Formula	Symmetry	Case	Method	E_vac − EF [eV]
BaAgO2	P4/mmm	(100) surface	r2SCAN meta-GGA	5.05
Ca₇Sb₃O₂	Cmmm, No. 65	(010) facet	r2SCAN+rVV10	2.10